{"formula": "RbGeF2Cl", "sg": "#11", "xc": "PET-MAD-S 1.6 (machine-learned potential)", "lowest optical phonon at the zone centre (negative if imaginary) [cm⁻¹]": 33.86}
{"formula": "SrIrZn2", "sg": "R3m", "case": "La substituting for Sr, 1 in 8", "xc": "GGA-PBEsol", "remark": "doubtful", "density of states within about 0.4 eV of the Fermi level [states/eV per atom]": 0.469}
{"formula": "Ag2HgGeS3Se", "sg": "#8", "xc": "PET-OMat-S (machine-learned potential)", "lowest optical phonon at the zone centre (negative if imaginary) [cm⁻¹]": 25.96}
{"formula": "Ga2Al2PAs3", "sg": "#25", "case": "neutral H interstitial, supercell size: 32 atoms, reference: pure elements", "xc": "r2SCAN+D3(BJ)-ATM", "formation energy [eV]": 2.06}
{"formula": "Ti3MoRh2", "sg": "#123", "xc": "SevenNet-0 (machine-learned potential)", "formation energy [eV per atom]": -0.69}
{"formula": "Au4Ag4Sn", "sg": "#139", "xc": "HISS", "density of states within about 0.4 eV of the Fermi level [states/eV per atom]": 0.226}
{"formula": "Ni3GeTe2", "sg": "#194", "case": "ultrathin sheet, 1 layer thick", "xc": "PBEsol+DMFT", "largest lasting moment of a d shell in the paramagnet [μB]": 0.072, "largest instantaneous moment of a d shell [μB]": 0.993, "mass enhancement of the quasiparticles": 1.242}
{"formula": "trigonal K3ErV2O8", "case": "substitutional Ti on the vanadium site, 25% Ti-doped", "xc": "GGA-PBEsol", "lattice constant a [Å]": 5.886, "lattice constant c [Å]": 7.501, "mean distance from the doped site to its 4 nearest neighbours [Å]": 1.807, "change in volume per atom [%]": 0.307}
{"formula": "LiTlCl4", "sg": "C2/m", "case": "sheet, 1 layer", "xc": "r2SCAN+D4", "ionization energy [eV]": 8.47}
{"formula": "InAl5PAs5", "sg": "#156", "case": "neutral As self-interstitial, 48 atoms per supercell", "xc": "r²SCAN", "theoretical gap between filled and empty levels [eV]": 0.000}
{"formula": "ScIn3Bi2O4", "sg": "Amm2", "xc": "HSE", "density of states within about 0.4 eV of the Fermi level [states/eV per atom]": 0.202, "highest zone-centre vibration of the computed cell [cm⁻¹]": 661.5}
{"formula": "Ge5S2Se2Te", "sg": "#8", "xc": "HSE12s", "theoretical widest gap near the Fermi level [eV]": 0.341, "theoretical gap between filled and empty levels [eV]": 0.341}
{"formula": "KBr2(010)", "sg": "#12", "case": "9.8 Å slab", "xc": "PET-OMat-S (machine-learned potential)", "surface energy [J/m²]": 0.10}
{"formula": "La2Ni2GeSi", "sg": "P4mm", "case": "As substituting for Si, 1 in 4", "xc": "DFT-LDA", "density of states within about 0.4 eV of the Fermi level [states/eV per atom]": 0.802}
{"formula": "Pd2Au5Zn", "sg": "Pbam", "xc": "r²SCAN", "density of states within about 0.4 eV of the Fermi level [states/eV per atom]": 0.259}
{"formula": "Hf3TiN4", "sg": "C2/m", "case": "O substituting for N (site 1 of 5), 1 in 24", "xc": "WC", "remark": "doubtful: it includes the strain energy of another functional's geometry", "substitution energy [eV]": -0.98}
{"formula": "CaCuF6", "sg": "#148", "case": "neutral H interstitial, 32 atoms per supercell", "xc": "r2SCAN+D3(BJ)", "density of states within about 0.4 eV of the Fermi level [states/eV per atom]": 0.225, "spin polarisation near the Fermi level [%]": 98.44, "net spin moment of the cell [μB]": 5, "largest spin moment on one atom [μB]": 0.787}
{"formula": "Hf5ZrFeSn2", "sg": "#38", "xc": "vdW-DF3-opt1", "density of states within about 0.4 eV of the Fermi level [states/eV per atom]": 0.919}
{"formula": "ScAl2", "sg": "#194", "case": "substitutional Ta on the Sc site, site fraction 1/12", "xc": "TASK", "density of states within about 0.4 eV of the Fermi level [states/eV per atom]": 0.449}
{"formula": "WMoS3Se", "sg": "#8", "case": "ultrathin sheet, 5 layers thick", "xc": "optB86b-vdW", "remark": "doubtful", "work function [eV]": 5.78}
{"formula": "LaZn2GaGe", "sg": "#67", "case": "substitutional Ni on the Ge site, site fraction 1/6", "xc": "HSEsol", "density of states within about 0.4 eV of the Fermi level [states/eV per atom]": 0.228}
{"formula": "Zr6InC", "sg": "R-3", "case": "(11-20) surface, 12.8 Å film", "xc": "GGA-PBEsol", "density of states within about 0.2 eV of the Fermi level [states/eV per atom]": 1.116}
{"formula": "LiCl", "case": "(110) film, about 12 Å thick, with Cu for the outermost Li", "xc": "GGA-PBEsol", "electron affinity [eV]": 3.98}
{"formula": "Nb2WMoC4", "sg": "P3m1", "case": "(11-20) surface, 7.4 Å film", "xc": "r2SCAN+SOC", "density of states within about 0.2 eV of the Fermi level [states/eV per atom]": 0.519}
{"formula": "HgGa2Se3Te", "sg": "P1", "case": "neutral Te vacancy, 35-atom cell", "xc": "HSE", "mean outward shift of the defect site's first shell of neighbours [Å]": -0.346, "largest shift of a host atom [Å]": 1.466}
{"formula": "LaPdGeP(100)", "sg": "#129", "case": "6.2 Å slab", "xc": "PET-OMat-S (machine-learned potential)", "surface energy [J/m²]": 1.10}
{"formula": "LaIrAl3(100)", "sg": "#107", "case": "10.7 Å slab", "xc": "GGA-PBEsol", "surface energy [J/m²]": 1.48}
{"formula": "LaBiO2IBr", "sg": "#44", "xc": "r2SCAN+D3(BJ)", "formation energy [eV per atom]": -2.31}
{"formula": "Y4CuIn", "sg": "#11", "xc": "r²SCAN", "lattice constant a [Å]": 5.301, "lattice constant b [Å]": 7.134, "lattice constant c [Å]": 8.690, "density [g/cm³]": 5.470, "mean distance to the nearest neighbour [Å]": 2.902, "β of the conventional cell [°]": 99.43}
{"formula": "InFeB2O6", "sg": "#148", "case": "substitutional Hg on the In site, site fraction 1/7", "xc": "GGA-PBEsol", "remark": "not the ground state", "substitution energy [eV]": 3.98}
{"formula": "Ti2MoIr3Si3", "sg": "Amm2", "xc": "TM", "density of states within about 0.4 eV of the Fermi level [states/eV per atom]": 0.701}
{"formula": "Sc3Ga", "sg": "P63/mmc", "xc": "r²SCAN", "density of states within about 0.2 eV of the Fermi level [states/eV per atom]": 1.618}